First-principles data

hexagonal Laves phase MoBe₂, r2SCAN-relaxed structure
functional: GGA-PBEsol
ballistic conductance per area (across the (0001) plane): 0.609 ×10¹⁵ S/m²
ballistic conductance per area (across the (10-10) plane): 0.448 ×10¹⁵ S/m²
ballistic conductance per area (across the (11-20) plane): 0.454 ×10¹⁵ S/m²
ballistic conductance per area (across the (10-11) plane): 0.485 ×10¹⁵ S/m²

MoP₂ [Cmc2₁], DFT-r2SCAN optimised structure, a_0 < c_0 < b_0
functional: r2SCAN meta-GGA
ballistic conductance per area (across the (111) plane): 0.166 ×10¹⁵ S/m²

Cu3Au-type TaIr₃, r2SCAN-relaxed structure
functional: HSE06 hybrid DFT
ballistic conductance per area (across the (001) plane): 0.502 ×10¹⁵ S/m²
ballistic conductance per area (across the (110) plane): 0.482 ×10¹⁵ S/m²
ballistic conductance per area (across the (111) plane): 0.490 ×10¹⁵ S/m²

Zr₃Al₂ [P4₂/mnm], r2SCAN-relaxed structure
functional: GGA-PBEsol
ballistic conductance per area (across the (001) plane): 0.585 ×10¹⁵ S/m²
ballistic conductance per area (across the (100) plane): 0.320 ×10¹⁵ S/m²
ballistic conductance per area (across the (110) plane): 0.313 ×10¹⁵ S/m²
ballistic conductance per area (across the (101) plane): 0.504 ×10¹⁵ S/m²
ballistic conductance per area (across the (111) plane): 0.458 ×10¹⁵ S/m²